First-principles data

Q: What does an optimally tuned hybrid with spin-orbit coupling give for SnO$_5$S (C2/c)?
A: The calculated electronic band gap is 6.3 eV.

Q: What does HSE06 hybrid DFT give for PtRb$_2$Te$_2$ (Immm)?
A: The calculated electronic band gap is 1.7 eV.

Task: estimate the HSE06 hybrid DFT result for Be$_2$GeSiP$_4$ (I$\bar{4}$).
Answer: calculated electronic band gap 1.6 eV

Q: What does HSE06 with spin-orbit coupling give for Rb$_2$BiI$_5$O$_{15}$ (Aem2)?
A: The calculated electronic band gap is 4.0 eV.

Q: What does r2SCAN meta-GGA give for HfTeO$_5$ (C2/c)?
A: The calculated electronic band gap is 2.8 eV.

Task: estimate the GW (G0W0 from r2SCAN) result for BeMgSi$_2$P$_4$ (I$\bar{4}$).
Answer: calculated electronic band gap 2.2 eV

Q: What does r2SCANh give for Ta$_{16}$ScBa$_7$O$_{48}$ (P$\bar{3}$1m)?
A: The calculated electronic band gap is 1.1 eV.

Task: estimate the HSE06 hybrid DFT result for Al$_7$GaLa$_{24}$O$_{48}$ (Cm).
Answer: calculated electronic band gap 5.8 eV

Task: estimate the HSE06 hybrid DFT result for SrLiN (Pnma).
Answer: calculated electronic band gap 1.6 eV

Q: What does HSE06 hybrid DFT give for AlSiCN (P3m1) (treated as non-magnetic)?
A: The calculated electronic band gap is 0.4 eV.

Q: What does DD-r2SCANH with spin-orbit coupling give for GaCd$_2$CuTe$_4$ (I$\bar{4}$2m)?
A: The calculated electronic band gap is 1.1 eV.

Q: What does r2SCAN+rVV10 give for TaBaO$_3$ (Pm$\bar{3}$m)?
A: The calculated electronic band gap is 0.0 eV.